{"formula": "FeAgF5", "sg": "#15", "case": "300 K", "xc": "r²SCAN+U", "median MFP of heat-carrying phonons [nm]": 2.4, "median phonon group velocity (heat-carrying modes) [km/s]": 2.1, "median τ of heat-carrying phonons [ps]": 1.2}
{"formula": "BaLi2SiS4", "sg": "#121", "case": "300 K", "xc": "r²SCAN", "median MFP of heat-carrying phonons [nm]": 32, "median phonon group velocity (heat-carrying modes) [km/s]": 2.6, "median τ of heat-carrying phonons [ps]": 10}
{"formula": "In2Li3Na3F12 garnet", "case": "300 K", "xc": "r²SCAN", "median MFP of heat-carrying phonons [nm]": 6.6, "median phonon group velocity (heat-carrying modes) [km/s]": 2.1, "median τ of heat-carrying phonons [ps]": 3.5}
{"formula": "HfGd2O5", "sg": "#15", "case": "300 K", "xc": "r²SCAN", "median MFP of heat-carrying phonons [nm]": 4.9, "median phonon group velocity (heat-carrying modes) [km/s]": 1.8, "median τ of heat-carrying phonons [ps]": 2.7}